Simulation summary

Mn diffusion along the Σ19 (331)[1-10] symmetric tilt grain boundary in fcc Cu by RPBE (remark: the same calculation in r2SCAN missed its lab check) -> [1-10] diffusion activation energy, migration plus any defect formation 1.07 eV, [11-6] diffusion activation energy, migration plus any defect formation 1.26 eV, activation energy in the easiest direction minus the bulk value -0.58 eV, ΔQ + E_seg for the direction of lowest activation energy, with ΔQ = Qgb − Q_bulk -0.73 eV
O diffusion in bulk Ru by rev-vdW-DF2 (remark: the same calculation in r2SCAN missed its lab check) -> total activation energy for diffusion 1.01 eV